Simulation summary

Q: What does PBEsol + Boltzmann transport with a constant mean free path give for Li2AgGe [R-3m] (r2SCAN structure) (remark: the same calculation in r2SCAN missed its lab check; so anisotropic that a polycrystal's value can lie far from the mean)?
A: The apparent carrier density from the size of the mean Hall coefficient at 295 K is 1.64 ×10²² cm⁻³ and the Hall mobility at 295 K per nm of mean free path is 1.68 cm²/(V s).

Q: What does PBEsol + Boltzmann transport with a constant mean free path give for CsCl-type LaAg (r2SCAN structure) (remark: the same calculation in r2SCAN missed its lab check; the lattice has imaginary phonons at 295 K in one or more functionals)?
A: The apparent carrier density from the size of the mean Hall coefficient at 295 K is 13.6 ×10²² cm⁻³ and the Hall mobility at 295 K per nm of mean free path is 0.418 cm²/(V s).

Task: estimate the LAK + Boltzmann transport with a constant mean free path result for tetragonal YCoIn5 [P4/mmm, no. 123] (r2SCAN structure) (remark: the same calculation in r2SCAN missed its lab check).
Answer: apparent carrier density from the size of the mean Hall coefficient at 295 K 3.38 ×10²² cm⁻³ and Hall mobility at 295 K per nm of mean free path 0.923 cm²/(V s)

Task: estimate the LAK + Boltzmann transport with a constant mean free path result for ThCr2Si2-type YIr2Si2 (r2SCAN structure) (remark: the same calculation in r2SCAN missed its lab check).
Answer: apparent carrier density from the size of the mean Hall coefficient at 295 K 1.78 ×10²² cm⁻³ and Hall mobility at 295 K per nm of mean free path 2.03 cm²/(V s)

Q: What does HSE06 + Boltzmann transport with a constant mean free path give for orthorhombic La3Sn7 [Cmmm, no. 65] (r2SCAN structure, axes a < c < b) (remark: the same calculation in r2SCAN missed its lab check)?
A: The apparent carrier density from the size of the mean Hall coefficient at 295 K is 2.46 ×10²² cm⁻³ and the Hall mobility at 295 K per nm of mean free path is 1.04 cm²/(V s).

Q: What does LAK + Boltzmann transport with a constant mean free path give for cubic LaIn3 [Pm-3m, no. 221] (r2SCAN structure) (remark: the same calculation in r2SCAN missed its lab check; the mean Hall coefficient's sign depends on the scattering that is assumed)?
A: The apparent carrier density from the size of the mean Hall coefficient at 295 K is 8.96 ×10²² cm⁻³ and the Hall mobility at 295 K per nm of mean free path is 0.562 cm²/(V s).

Task: estimate the HSE06 + Boltzmann transport with a constant mean free path result for Heusler Cu2HfAl [Fm-3m] (r2SCAN structure) (remark: the same calculation in r2SCAN missed its lab check).
Answer: apparent carrier density from the size of the mean Hall coefficient at 295 K 3.04 ×10²² cm⁻³ and Hall mobility at 295 K per nm of mean free path 1.73 cm²/(V s)

Task: estimate the r2SCAN+SOC + Boltzmann transport with a constant mean free path result for orthorhombic WTe2 (r2SCAN structure, axes a < b < c) (remark: the same calculation in r2SCAN missed its lab check; without dispersion, so weakly bound layers or chains may lie too far apart; its Fermi surface is small, so slight doping could change this greatly; so anisotropic that a polycrystal's value can lie far from the mean).
Answer: apparent carrier density from the size of the mean Hall coefficient at 295 K 0.0684 ×10²² cm⁻³ and Hall mobility at 295 K per nm of mean free path 2.94 cm²/(V s)

Q: What does r2SCAN + Boltzmann transport with a constant mean free path give for Pt2Si3 [P63/mmc] (r2SCAN structure) (remark: this method missed its lab check)?
A: The apparent carrier density from the size of the mean Hall coefficient at 295 K is 3.70 ×10²² cm⁻³ and the Hall mobility at 295 K per nm of mean free path is 1.27 cm²/(V s).

Q: What does HSE06 + Boltzmann transport with a constant mean free path give for Nb5GaSn2 [I4/mcm] (r2SCAN structure) (remark: the same calculation in r2SCAN missed its lab check)?
A: The apparent carrier density from the size of the mean Hall coefficient at 295 K is 3.92 ×10²² cm⁻³ and the Hall mobility at 295 K per nm of mean free path is 0.708 cm²/(V s).

Q: What does HSE06 + Boltzmann transport with a constant mean free path give for Rh6Sn5B2 [P-62m] (r2SCAN structure) (remark: the same calculation in r2SCAN missed its lab check)?
A: The apparent carrier density from the size of the mean Hall coefficient at 295 K is 5.81 ×10²² cm⁻³ and the Hall mobility at 295 K per nm of mean free path is 0.458 cm²/(V s).

Task: estimate the PBEsol + Boltzmann transport with a constant mean free path result for cubic CaPb3 [Pm-3m, no. 221] (r2SCAN structure) (remark: the same calculation in r2SCAN missed its lab check; the lattice has imaginary phonons at 295 K in one or more functionals).
Answer: apparent carrier density from the size of the mean Hall coefficient at 295 K 0.280 ×10²² cm⁻³ and Hall mobility at 295 K per nm of mean free path 10.2 cm²/(V s)

Task: estimate the r2SCAN+SOC + Boltzmann transport with a constant mean free path result for orthorhombic LaNiC2 [Amm2, no. 38] (r2SCAN structure, axes a < b < c) (remark: the same calculation in r2SCAN missed its lab check; so anisotropic that a polycrystal's value can lie far from the mean).
Answer: apparent carrier density from the size of the mean Hall coefficient at 295 K 13.2 ×10²² cm⁻³ and Hall mobility at 295 K per nm of mean free path 0.280 cm²/(V s)

Task: estimate the PBEsol + Boltzmann transport with a constant mean free path result for tetragonal Ca4In2N [I41/amd, no. 141] (r2SCAN structure) (remark: the same calculation in r2SCAN missed its lab check; so anisotropic that a polycrystal's value can lie far from the mean).
Answer: apparent carrier density from the size of the mean Hall coefficient at 295 K 0.443 ×10²² cm⁻³ and Hall mobility at 295 K per nm of mean free path 4.03 cm²/(V s)

Task: estimate the r2SCAN + Boltzmann transport with a constant mean free path result for S-phase Al2CuMg (r2SCAN structure, axes a < c < b) (remark: this method missed its lab check).
Answer: apparent carrier density from the size of the mean Hall coefficient at 295 K 2.05 ×10²² cm⁻³ and Hall mobility at 295 K per nm of mean free path 2.51 cm²/(V s)

Task: estimate the r2SCAN + Boltzmann transport with a constant mean free path result for tetragonal NaAlSi [P4/nmm, no. 129] (r2SCAN structure) (remark: this method missed its lab check; so anisotropic that a polycrystal's value can lie far from the mean).
Answer: apparent carrier density from the size of the mean Hall coefficient at 295 K 0.0411 ×10²² cm⁻³ and Hall mobility at 295 K per nm of mean free path 18.4 cm²/(V s)

Q: What does HSE06 + Boltzmann transport with a constant mean free path give for NbBe3 [R-3m] (r2SCAN structure) (remark: the same calculation in r2SCAN missed its lab check)?
A: The apparent carrier density from the size of the mean Hall coefficient at 295 K is 1.91 ×10²² cm⁻³ and the Hall mobility at 295 K per nm of mean free path is 1.65 cm²/(V s).

Task: estimate the PBEsol + Boltzmann transport with a constant mean free path result for orthorhombic K2SnBi [Pbcm, no. 57] (r2SCAN structure, axes c < a < b) (remark: the same calculation in r2SCAN missed its lab check; without dispersion, so weakly bound layers or chains may lie too far apart; so anisotropic that a polycrystal's value can lie far from the mean).
Answer: apparent carrier density from the size of the mean Hall coefficient at 295 K 0.0650 ×10²² cm⁻³ and Hall mobility at 295 K per nm of mean free path 14.1 cm²/(V s)

Task: estimate the r2SCAN + Boltzmann transport with a constant mean free path result for monoclinic Rh2Al9 [P21/c, no. 14] (r2SCAN structure, axes a < b < c) (remark: this method missed its lab check).
Answer: apparent carrier density from the size of the mean Hall coefficient at 295 K 1.35 ×10²² cm⁻³ and Hall mobility at 295 K per nm of mean free path 1.81 cm²/(V s)

Task: estimate the r2SCAN + Boltzmann transport with a constant mean free path result for hexagonal Ba5Al5Sn [P-6m2, no. 187] (r2SCAN structure) (remark: this method missed its lab check).
Answer: apparent carrier density from the size of the mean Hall coefficient at 295 K 0.891 ×10²² cm⁻³ and Hall mobility at 295 K per nm of mean free path 1.49 cm²/(V s)

Task: estimate the HSE06 + Boltzmann transport with a constant mean free path result for Ca3Ni4Ga4 [I-43m] (r2SCAN structure) (remark: the same calculation in r2SCAN missed its lab check).
Answer: apparent carrier density from the size of the mean Hall coefficient at 295 K 1.79 ×10²² cm⁻³ and Hall mobility at 295 K per nm of mean free path 1.52 cm²/(V s)

Task: estimate the r2SCAN + Boltzmann transport with a constant mean free path result for hexagonal Lu5Pt3 [P63/mcm, no. 193] (r2SCAN structure) (remark: this method missed its lab check; the bands' parts of the mean Hall coefficient nearly cancel, so unequal scattering could change even its sign).
Answer: apparent carrier density from the size of the mean Hall coefficient at 295 K 20.0 ×10²² cm⁻³ and Hall mobility at 295 K per nm of mean free path 0.169 cm²/(V s)

Q: What does r2SCAN+SOC + Boltzmann transport with a constant mean free path give for orthorhombic LuRuGe [Pnma, no. 62] (r2SCAN structure, axes b < a < c) (remark: the same calculation in r2SCAN missed its lab check; so anisotropic that a polycrystal's value can lie far from the mean)?
A: The apparent carrier density from the size of the mean Hall coefficient at 295 K is 1.32 ×10²² cm⁻³ and the Hall mobility at 295 K per nm of mean free path is 3.12 cm²/(V s).

Task: estimate the PBEsol + Boltzmann transport with a constant mean free path result for trigonal SrAl2Ge2 [P-3m1, no. 164] (r2SCAN structure) (remark: the same calculation in r2SCAN missed its lab check; it has a gap, or nearly one, in some functional, so may be no metal; the mean Hall coefficient's sign depends on the scattering that is assumed; so anisotropic that a polycrystal's value can lie far from the mean).
Answer: apparent carrier density from the size of the mean Hall coefficient at 295 K 0.468 ×10²² cm⁻³ and Hall mobility at 295 K per nm of mean free path 1.65 cm²/(V s)

Task: estimate the LAK + Boltzmann transport with a constant mean free path result for tetragonal LaGa6 [P4/nbm, no. 125] (r2SCAN structure) (remark: the same calculation in r2SCAN missed its lab check; so anisotropic that a polycrystal's value can lie far from the mean).
Answer: apparent carrier density from the size of the mean Hall coefficient at 295 K 0.660 ×10²² cm⁻³ and Hall mobility at 295 K per nm of mean free path 3.01 cm²/(V s)

Q: What does r2SCAN + Boltzmann transport with a constant mean free path give for rock salt LaTe (r2SCAN structure) (remark: this method missed its lab check; without dispersion, so weakly bound layers or chains may lie too far apart)?
A: The apparent carrier density from the size of the mean Hall coefficient at 295 K is 1.90 ×10²² cm⁻³ and the Hall mobility at 295 K per nm of mean free path is 2.33 cm²/(V s).

Q: What does HSE06 + Boltzmann transport with a constant mean free path give for tetragonal SrPd2As2 [I4/mmm, no. 139] (r2SCAN structure) (remark: the same calculation in r2SCAN missed its lab check)?
A: The apparent carrier density from the size of the mean Hall coefficient at 295 K is 14.1 ×10²² cm⁻³ and the Hall mobility at 295 K per nm of mean free path is 0.293 cm²/(V s).

Task: estimate the LAK + Boltzmann transport with a constant mean free path result for LiSn [P2/m] (r2SCAN structure, axes b < a < c) (remark: the same calculation in r2SCAN missed its lab check; so anisotropic that a polycrystal's value can lie far from the mean).
Answer: apparent carrier density from the size of the mean Hall coefficient at 295 K 4.65 ×10²² cm⁻³ and Hall mobility at 295 K per nm of mean free path 0.978 cm²/(V s)

Task: estimate the HSE06 + Boltzmann transport with a constant mean free path result for orthorhombic ZrPdSb [Pnma, no. 62] (r2SCAN structure, axes b < a < c) (remark: the same calculation in r2SCAN missed its lab check).
Answer: apparent carrier density from the size of the mean Hall coefficient at 295 K 0.666 ×10²² cm⁻³ and Hall mobility at 295 K per nm of mean free path 3.32 cm²/(V s)

Q: What does r2SCAN + Boltzmann transport with a constant mean free path give for cubic Li2CdPb [F-43m, no. 216] (r2SCAN structure) (remark: this method missed its lab check; the lattice has imaginary phonons at 295 K in one or more functionals; the bands' parts of the mean Hall coefficient nearly cancel, so unequal scattering could change even its sign)?
A: The apparent carrier density from the size of the mean Hall coefficient at 295 K is 0.455 ×10²² cm⁻³ and the Hall mobility at 295 K per nm of mean free path is 2.64 cm²/(V s).

Q: What does r2SCAN + Boltzmann transport with a constant mean free path give for orthorhombic LiCa2Ge3 [Pnnm, no. 58] (r2SCAN structure, axes c < a < b) (remark: this method missed its lab check; so anisotropic that a polycrystal's value can lie far from the mean; numerically unsure, as it hardly conducts in one direction)?
A: The apparent carrier density from the size of the mean Hall coefficient at 295 K is 0.663 ×10²² cm⁻³.

Task: estimate the LAK + Boltzmann transport with a constant mean free path result for Heusler YPd2Pb [Fm-3m] (r2SCAN structure) (remark: the same calculation in r2SCAN missed its lab check; the lattice has imaginary phonons at 295 K in one or more functionals).
Answer: apparent carrier density from the size of the mean Hall coefficient at 295 K 2.15 ×10²² cm⁻³ and Hall mobility at 295 K per nm of mean free path 2.16 cm²/(V s)